Simulation summary

The etch step F(g) → F (on the site's neighbour Si), with the surface's Si-Si (the named bond) parted (the first reaction of F• near the Si-Si chain bond of (*Si)(*SiH)SiF2; once the site has reacted with 1 HF) on Si(110), with one H on each top Si atom (1.25 nm² cell) was studied in r²SCAN+rVV10, where its change in outward dipole moment per cell from the initial surface to the adsorbed products equals -0.06 e Å.
The etch step (*Ge)(*Si)(*SiH)GeH + HF(g) → (*Ge)(*Si)GeHF + *SiH2 (HF breaking the Ge-Si dimer bond) on hydrogen-passivated Si0.5Ge0.5(100)-2×1 surface with a single H bonded to every dimer atom (Ge bound before reaction to one H (1.54 Å), two Si (2.40 and 2.46 Å) and another Ge (2.44 Å), of which the 2.46 Å bond breaks, 1.22 nm² in-plane cell) was studied in r²SCAN+rVV10 (remark: one random arrangement of the alloy), where its change in surface-normal dipole per cell at the TS vs. the pre-reaction surface (outward positive) equals -0.15 e Å, its q_Hirshfeld(reacting Ge, TS) equals 0.18 e, its q_Hirshfeld(reacting Si, TS) equals 0.01 e, its q_Hirshfeld(reacting F, TS) equals -0.16 e, its q_Hirshfeld(reacting H, TS) equals 0.07 e and its change in outward dipole moment per cell from the initial surface to the adsorbed products equals -0.18 e Å.
Within r²SCAN+rVV10, the reaction GeH4(g) → GeH3* + H* (dissociative adsorption; GeH3 goes to the Al atom and H to the As atom) at two bonded surface atoms (bare Al and bare As) on clean AlAs(110) surface (simulation cell of area 1.36 nm²) is found to have an out-of-plane dipole moment change per cell from the starting surface to the transition state (outward positive) of -0.01 e Å and a change in the cell's outward dipole with the products adsorbed, from the surface before the step of -0.12 e Å.
The etch step (*Ge)2GeF2 + HF(g) + H2O(g) → (*Ge)GeF3 + *GeH + H2O(g) (HF breaking the Ge-Ge back bond, with H2O as the proton's relay; once the site has reacted with 1 HF) on Ge(111), with one H on each top Ge atom (1.25 nm² cell) was studied in r²SCAN+rVV10, where its change in surface-normal dipole per cell at the TS vs. the pre-reaction surface (outward positive) equals 0.17 e Å, its q_Hirshfeld(reacting F, TS) equals -0.22 e, its q_Hirshfeld(reacting O, TS) equals -0.15 e and its outward surface dipole change per cell from before to after the step, with any gas-phase product removed equals -0.16 e Å.
Within r²SCAN+rVV10, the reaction Si-N-H* + BCl3 → Si-N-BCl2* + HCl (next cycle's ligand exchange; following N-H* + SiCl4 → N-SiCl3* + HCl and then N-SiCl3* + NH3 → N-SiCl2(NH2)* + HCl and then N-SiCl2(NH2)* + NH3 → N-SiCl(NH2)2* + HCl and then N-SiCl(NH2)2* + NH3 → N-Si(NH2)3* + HCl; the grafted Si is bonded to one NH of the surface) on (0001) face of β-Si3N4 bearing 6.0 NH2 and 6.0 NH per 100 Å² (simulation cell of area 1.50 nm²) is found to have an outward dipole moment change Δμ per cell after the reaction step, relative to the surface before it, excluding any gas-phase product of -0.56 e Å.
The etch step *InF4 + HCl(g) → *InF4-Cl + H (on 1 F) (HCl splitting its H-Cl bond) on fluorinated bixbyite-phase In2O3(111), surface F density 10.1 nm⁻² (in-plane cell area of 1.78 nm²) was studied in r²SCAN+rVV10 (remark: the surface has many forms, and lower ones may exist), where its change in surface-normal dipole per cell at the TS vs. the pre-reaction surface (outward positive) equals 0.11 e Å.